DFT results

[GGA-PBEsol] ordered Cd0.75Mg0.25S0.5Se0.5 (P3m1) (remark: doubtful): static εr = 9.2